First-principles data

crystal, symmetry, method, result
tetragonal Fe4Ti5V, P4/mmm, r2SCAN meta-GGA, largest site-resolved magnetic moment 1.81 μ_B; μ0M 0.00 T; unsigned degree of spin polarisation at EF 0.00 %; energy gain of the FM state over the most stable alternative spin configuration -182 meV per magnetic atom
NaBa3TaO6, R-3c, r2SCAN meta-GGA, heat of formation -3.0 eV per atom